DFT results

Formula, Symmetry, Functional, E_form [eV atom⁻¹]
Ba2NiIrO6, No. 156, r2SCAN+U, -1.98
silver tetrachlorogallate, No. 112, r2SCAN+rVV10, -1.15
Zr5CN4, No. 166, DFT-r2SCAN, -1.77
Hf3Ti12WO32, P1, DFT-HSE06, -3.16
Be31InAsTe31, Cm, DFT-r2SCAN, -0.45
KLi2AgP2O7, No. 20, r2SCAN+rVV10, -2.27
Bi4Se3S3, Pmc21, r2SCAN+rVV10, -0.44
BaAgCuGeS4, No. 5, DFT-r2SCAN, -0.94
TlCa2Mo2ReO12, No. 15, DFT-r2SCAN, -2.37
Nb2AgC, No. 164, DFT-r2SCAN, -0.33
Zr2Ge3, Pmmn, DFT-r2SCAN, -0.72
L21 Fe2TaGa, -, DFT-r2SCAN, -0.15
NbNi6Al, No. 194, DFT-r2SCAN, -0.36
scandium orthoborate, No. 15, DFT-r2SCAN, -3.25
Au2SiS3, No. 21, r2SCAN+rVV10, -0.33
LiRhSeS, R3m, DFT-r2SCAN, -0.87